Computed values

When a (0001)-oriented ZnO surface (P63mc, No. 186) (wurtzite structure, 20.9 Å slab, relaxed in the 1×1 cell, cut between atomic planes 1.98 Å apart, with Zn outermost on one side and O on the other, on the side cut with O outermost, for the O atom 2.42 Å below the outermost atom) is calculated with r²SCAN (remark: may depend on the slab's thickness), the outward displacement from the ideal bulk position is -0.10 Å, the lateral atomic relaxation from the bulk-truncated position is 0.00 Å, the Bader effective charge Q is -1.24 e and the minimum O-Zn distance is 1.937 Å.
We ran GGA-PBEsol on the step along [1-10] on the (110) surface of MoSi2 (C11b structure, unreconstructed, one layer high, from the vicinal (3 3 -2) surface with terraces 11.7 Å wide, third lowest-energy edge termination in PBEsol at midway chemical potentials, whose least coordinated atom is Mo with 5 neighbours, with 1 fewer Si atom per period than the crystal and its terraces would have, for the Mo atom with 5 neighbours within 3.13 Å) and found that its outward displacement from the bulk position normal to the vicinal surface is -0.12 Å, its mean signed deviation of bond lengths from their bulk values is -4.0 % and its mean energy of the filled d states (EF set to zero) is -1.95 eV.
When a kink in the step along [1-11] on the (110) surface of W (Im-3m) (unreconstructed, from the vicinal (17 14 -5) surface with kinks 11.8 Å apart and terraces 9.2 Å wide, for the W atom with 13 neighbours within 3.28 Å) is calculated with GGA-PBEsol, the outward displacement from the bulk position normal to the vicinal surface is 0.08 Å, the mean signed deviation of bond lengths from their bulk values is -0.3 % and the mean energy of the filled d states (EF set to zero) is -2.78 eV.
When a (110)-oriented TiSi2 surface (Cmcm, No. 63) (C49 structure, a < c < b, 17.1 Å slab relaxed in the 1×1 cell, cleaved between atomic planes 0.70 Å apart, Ti-terminated on both sides, Si atom 0.30 Å below the outermost atom) is calculated with r²SCAN (remark: r2SCAN probably overstates the clean faces' magnetism), the outward displacement from the ideal bulk position is -0.03 Å, the lateral atomic relaxation from the bulk-truncated position is 0.06 Å, the Bader effective charge Q is -0.57 e and the d_min(Si-Si) is 2.461 Å.
We ran r²SCAN on a (0001)-oriented TaN surface (P-62m, No. 189) (ε-phase structure, 17.5 Å slab, relaxed in the 1×1 cell, a cut that shares one atomic plane's atoms between the two sides, with N outermost on one side and Ta and N on the other, on the side cut with Ta and N outermost, for the Ta atom 0.05 Å below the outermost atom) (remark: r2SCAN probably overstates the clean faces' magnetism) and found that its outward displacement from the ideal bulk position is -0.20 Å, its lateral atomic relaxation from the bulk-truncated position is 0.08 Å, its Bader effective charge Q is 1.17 e, its minimum Ta-N distance is 1.942 Å and its local magnetic moment is 0.01 μB.